compound; space group; functional; elastic constant (C44) [GPa]; elastic constant (C55) [GPa]; elastic constant (C66) [GPa]
InBiSr2Se5; Cmc2_1; r2SCAN+rVV10; 21.2; 34.6; 22.0